[optB86b-vdW] ordered Nb0.5Ta0.5Mo [Fm-3m], (001) in-plane biaxial strain of -3%: theoretical band gap E_g = 0.00 eV
[r2SCAN] zirconium tungsten carbide ZrWC2 [P-6m2]: theoretical band gap E_g = 0.00 eV
[PBE+D3(BJ)] beryllium cadmium oxide Be3CdO4 [I-42m]: theoretical band gap E_g = 3.03 eV
[GLLB-SC] hafnium tin oxide Hf3SnO8 [P-4m2], at a pressure of 4 GPa: theoretical band gap E_g = 5.04 eV
[PBE0@PBE] alpha-quartz SiO2 [P3221]: theoretical band gap E_g = 8.46 eV; vs expt.: band gap 9.0 eV (quartz, approximate)
[PBEsol0] copper gallium tungsten oxide CuGaW2O8 [P2], (100) in-plane biaxial strain of +1.5%: theoretical band gap E_g = 2.09 eV
[HSE06@PBE] alpha-AlF3 [R-3c]: theoretical band gap E_g = 10.19 eV; vs expt.: band gap 11.0 eV (approximate value)
[r2SCAN] GaAl4P5 [R3m]: theoretical band gap E_g = 1.84 eV